According to r²SCAN+rVV10//rev-vdW-DF2, the splitting of adsorbed O2 into 2 adsorbed oxygen atoms on the rhodium (111) surface bearing 1.3 acetylacetonate groups per square nanometer (1.57 nm² cell, acac: acetylacetonate) (remark: the same calculation in rev-vdW-DF2 missed its lab check on clean surfaces' barriers; the slab's lower magnetic state isn't used; the clean surface's value is doubtful; the clean surface's cell may differ in width) has a change in transition-state energy from the clean surface, with both energies relative to the gas of -0.11 eV.